First-principles data

According to HSE12, cubic NbIr₂ (space group Fd3̄m) has a calculated energy gap of 0.00 eV.

According to HSE06, MnCo2Pd9 (space group P4/mmm) has a calculated energy gap of 0.00 eV.

At the HSE06 level, Au2SiTe3 (space group Cm) shows a calculated energy gap of 0.00 eV.

According to r2SCAN+D3(BJ), monoclinic W₂ReS₄Se₂ (space group Cm) (at p = 1 GPa) has a calculated energy gap of 0.00 eV.

At the optB88-vdW level, hexagonal TiPdGe (space group P6̄2m) (+2.4% [0001] uniaxial strain, lateral dimensions fixed) shows a calculated energy gap of 0.00 eV.

According to HSE06, triclinic V₉Se₈ (space group P1) has a calculated energy gap of 0.00 eV.

According to HSE06+D3, LiBiO2 (space group P21/m) has a calculated energy gap of 3.48 eV.

In the lab, CuCr2S4 (Fd-3m) shows a band gap of 0 eV (spinel, metallic, no gap). At the HSEsol level, CuCr2S4 (space group Fd-3m) (started as I41/amd) shows a calculated energy gap of 0.00 eV.

According to LDA, tetragonal Sr₂CdO₃ (space group I4/mmm) has a calculated energy gap of 1.40 eV.

According to PBEsol, cubic Rh₇In (space group Fm3̄m) has a calculated energy gap of 0.00 eV.

At the HSE06 level, monoclinic Sr₂CdGeN (space group P2₁/m) (-2% equibiaxial strain in (001)) shows a calculated energy gap of 0.00 eV.

In experiments on ZrO2 (phase not stated) at ambient pressure, the band gap is 5.8 eV. At the AM05 level, orthorhombic zirconia (ZrO₂) (space group Pnma) (at p = 1.5 GPa) shows a calculated energy gap of 4.29 eV.